Simulation summary

Crystal & Case & Theory & Remark & Binding energy of the Rh 3d5/2 photoemission line (zero at the Fermi level, calibrated using one measured line) [eV] & Rh 3d5/2 core-level shift with respect to the substrate line [eV] \\
\hline
bare Rh(111) slab & surface Rh atom (bonded to 9 Rh, and to Cl of the adsorbate; 0.1 Å above the adsorbate-free surface's top heavy atom; one of 4 alike) beside intact adsorbed MoCl5, surface concentration Γ = 1.01 nm⁻² & RPBE ΔSCF on r²SCAN+rVV10 geometries & its lab check passed, but had no case like this; includes a rearrangement of the slab & 306.87 & -0.34 \\